heavily doped InGaZnO4 (R3m) in which 3.1×10²¹ germanium atoms per cm³ replace 25% of the zinc atoms, crystalline, Ga and Zn in distinct layers, ordered neutral dopants, lattice constants fixed at pristine r2SCAN values, dopant site symmetry m, SOC neglected | HSE06 on r2SCAN geometries (remark: not checked against measurements; the host is distorted throughout the cell; the valence band edge is ill-defined) | shift on doping of the fourth-lowest level into which the valence band edge splits 1.476 eV | spectral weight of the fourth-lowest level into which the valence band edge splits 9 %